tetragonal BeCd3S4 (I-42m) by HSE06+D3 -> theoretical smallest direct gap 2.82 eV, theoretical band-gap energy (incl. SOC) 2.80 eV, density 4.64 g/cm³, signed distance to the hull of all other phases (positive above) 28 meV/atom
TaWO5 (C2/c) by r2SCAN+U -> theoretical smallest direct gap 1.87 eV
Y2ScN3 (Immm) by DFT-HSE06 -> theoretical smallest direct gap 1.55 eV, theoretical band-gap energy (incl. SOC) 1.02 eV
monoclinic LaSrN2 (C2/m) by DFT-HSE06 -> theoretical smallest direct gap 0.11 eV, theoretical band-gap energy (incl. SOC) 0.11 eV, density 5.40 g/cm³, signed distance to the hull of all other phases (positive above) 49 meV/atom